| compound | symmetry | system | theory | remark | work function φ [eV] |
|---|---|---|---|---|---|
| Ti3SnSe8 (titanium tin selenide) | - | sheet | PBEsol | doubtful | 5.38 |
| WTiO4 (tungsten titanium oxide) | Pmn21 | (1 0 0)-oriented surface, 4.3 Å film | r2SCAN | - | 4.25 |
| NbMoSe4 (niobium molybdenum selenide) | Pmmn | sheet, 2 layers | PBE+D3(BJ) | - | 5.50 |
| ThRu2Ge2 (thorium ruthenium germanide) | I4/mmm | (1 0 0)-oriented surface, 8.5 Å film | PBEsol | - | 4.31 |